First-principles data

NiMgZn2 in P4/mmm by PET-OMat-S (machine-learned potential) => formation energy -0.15 eV/atom
KCsClI in #123 by PBEsol => formation energy -1.76 eV/atom
PbSi5N8 in #6 by PET-OMAD-S+D3(BJ) (machine-learned potential) => formation energy -0.82 eV/atom
IrCo2 in #140 by PBEsol => formation energy 0.45 eV/atom
Ga3Al5As8 in #156, P3m1-ordered, unlike-pair fraction 38% by PBEsol+D3(BJ) (remark: doubtful: it includes the strain energy of another functional's geometry) => formation energy -0.31 eV/atom
Ni2AlAs in #31 by MACE-MPA-0 (machine-learned potential) => formation energy -0.40 eV/atom
SbAlSe2Te in #160 by LDA => formation energy -0.38 eV/atom
TaNbTe8 in #89 by PBEsol => formation energy -0.31 eV/atom
LiNiSiO4 in #74 by PBE+U => formation energy -2.25 eV/atom
Pt3NiGeSi3 in #6 by PBE => formation energy -0.56 eV/atom
InGaSb2 in P3m1 by PBEsol => formation energy -0.07 eV/atom
Ni4Mn3Al in #229 by PBE (remark: doubtful: it includes the strain energy of another functional's geometry) => formation energy -0.27 eV/atom